DFT results

Y2Cu15Al2 (space group R-3m) by r2SCAN → Bader volume averaged over Y sites 15.0 Å³, Bader volume averaged over Cu sites 13.9 Å³, Bader volume averaged over Al sites 10.7 Å³
LaYCuGa (space group #216) by r2SCAN → electron occupation of the 3d subshell per copper atom 9.7, normalized first moment of the occupied Cu 3d projected density of states about EF -2.94 eV, electron occupation of the 4s subshell per gallium atom 1.2, normalized first moment of the occupied Ga 4s projected density of states about EF -6.10 eV, electron occupation of the 4p subshell per gallium atom 2.4, normalized first moment of the occupied Ga 4p projected density of states about EF -1.54 eV
C₅H₅CoN₂S₂ (space group #14) by r2SCAN+rVV10 shifted to the HSE06 gap → E_onset (direct absorption, α = 1/μm) 2.97 eV, theoretical E_onset − Eg 0.12 eV, E_onset (direct absorption, α = 10/μm) 3.08 eV, 589 nm absorption coefficient due to k-conserving transitions 0.00 per μm, ideal solar cell efficiency for a 0.5 μm thick absorber with direct absorption only 4.6 %
CaB2S4 (space group Pbcn) by r2SCAN → electron DOS mass mde 2.6 m_0, CB effective density of states at 300 K 1e+20 cm⁻³, energy difference between the first and second conduction bands 0.00 eV, hole effective mass 1.0 m_0, valence-band density-of-states effective mass 3.4 m_0, Nv at 300 K 1.5e+20 cm⁻³